{"compound": "Sr₁.₈Ca₀.₂CuO₃", "space_group": "Immm", "system": "chemically disordered alloy", "method": "r²SCAN", "mixing energy [meV/atom]": 5.5, "interaction parameter [eV per shared site]": 0.183, "net spin moment [μB/atom]": 0.00, "density [g/cm³]": 5.38, "volume above Vegard's law [%]": 0.1}
{"compound": "Y₀.₇₅Sc₀.₂₅Ni₄As₂", "space_group": "P4₂/mnm", "system": "chemically disordered alloy", "method": "r²SCAN", "mixing energy [meV/atom]": 0.6, "interaction parameter [eV per shared site]": 0.024, "density [g/cm³]": 8.01, "volume above Vegard's law [%]": 0.0}
{"compound": "Ta₂.₅Nb₂.₅Si₃", "space_group": "I4/mcm", "system": "chemically disordered alloy", "method": "r²SCAN", "mixing energy [meV/atom]": -1.6, "interaction parameter [eV per shared site]": -0.010, "density [g/cm³]": 10.01, "volume above Vegard's law [%]": 0.0}
{"compound": "Hg0.886Zn0.114Se", "space_group": "F-43m", "system": "random alloy", "method": "r2SCAN+rVV10", "mixing energy [meV/atom]": 4.8, "interaction parameter [eV per shared site]": 0.094, "density [g/cm³]": 7.80, "volume above Vegard's law [%]": -0.3}
{"compound": "Y₀.₄₇₆Mg₀.₅₂₄NiSb", "space_group": "F4̄3m", "system": "chemically disordered alloy", "method": "r²SCAN", "mixing energy [meV/atom]": 45.5, "interaction parameter [eV per shared site]": 0.547, "density [g/cm³]": 6.55, "volume above Vegard's law [%]": 1.4}
{"compound": "WS₀.₇₅Se₁.₂₅", "space_group": "P6₃/mmc", "system": "chemically disordered alloy", "method": "r2SCAN+rVV10", "mixing energy [meV/atom]": 2.4, "interaction parameter [eV per shared site]": 0.015, "density [g/cm³]": 8.57, "volume above Vegard's law [%]": 0.6}
{"compound": "In₀.₅Al₁.₅O₃", "space_group": "R3̄c", "system": "chemically disordered alloy", "method": "r²SCAN", "mixing energy [meV/atom]": 85.5, "interaction parameter [eV per shared site]": 1.140, "density [g/cm³]": 5.08, "volume above Vegard's law [%]": 0.9}
{"compound": "Mn0.25Rh0.75Sn2", "space_group": "I4/mcm", "system": "random alloy", "method": "r²SCAN", "mixing energy [meV/atom]": 4.5, "interaction parameter [eV per shared site]": 0.072, "density [g/cm³]": 9.07, "volume above Vegard's law [%]": -0.1}
{"compound": "Zr0.625Ti0.375O2", "space_group": "P21/c", "system": "random alloy", "method": "r²SCAN", "mixing energy [meV/atom]": 26.2, "interaction parameter [eV per shared site]": 0.335, "density [g/cm³]": 5.32, "volume above Vegard's law [%]": 1.5}
{"compound": "Mo₀.₇₆₂Nb₀.₂₃₈Si₂", "space_group": "P6₂22", "system": "chemically disordered alloy", "method": "r²SCAN", "mixing energy [meV/atom]": 6.3, "interaction parameter [eV per shared site]": 0.105, "density [g/cm³]": 6.17, "volume above Vegard's law [%]": -0.1}
{"compound": "In0.938V0.062N", "space_group": "P63mc", "system": "random alloy", "method": "r²SCAN", "mixing energy [meV/atom]": 29.8, "interaction parameter [eV per shared site]": 1.018, "density [g/cm³]": 6.75, "volume above Vegard's law [%]": 0.9}
{"compound": "Ta₀.₇₅V₀.₂₅", "space_group": "Im3̄m", "system": "chemically disordered alloy", "method": "r²SCAN", "mixing energy [meV/atom]": 45.1, "interaction parameter [eV per shared site]": 0.240, "density [g/cm³]": 14.54, "volume above Vegard's law [%]": 1.2}
{"compound": "Ti₀.₅Zr₀.₅S₃", "space_group": "P2₁/m", "system": "chemically disordered alloy", "method": "r2SCAN+rVV10", "mixing energy [meV/atom]": 8.8, "interaction parameter [eV per shared site]": 0.140, "density [g/cm³]": 3.47, "volume above Vegard's law [%]": 0.5}
{"compound": "Ni0.5Pt0.5Si", "space_group": "Pnma", "system": "random alloy", "method": "r²SCAN", "mixing energy [meV/atom]": 9.5, "interaction parameter [eV per shared site]": 0.076, "density [g/cm³]": 9.48, "volume above Vegard's law [%]": 1.0}
{"compound": "Ni₀.₆₂₅Cu₀.₃₇₅O", "space_group": "Fm3̄m", "system": "chemically disordered alloy", "method": "r2SCAN+U", "mixing energy [meV/atom]": 9.5, "interaction parameter [eV per shared site]": 0.081, "density [g/cm³]": 6.83, "volume above Vegard's law [%]": 1.1}
{"compound": "Y₂Mo₁.₅Ti₀.₅O₇", "space_group": "Fd3̄m", "system": "chemically disordered alloy", "method": "r2SCAN+U", "remark": "The cell didn't keep the structure that is given, since the atoms of one kind of site moved 0.10 Å together, so its values are those of a distorted form", "mixing energy [meV/atom]": 4.6, "interaction parameter [eV per shared site]": 0.135, "net spin moment [μB/atom]": 0.27, "density [g/cm³]": 5.65, "volume above Vegard's law [%]": 0.0}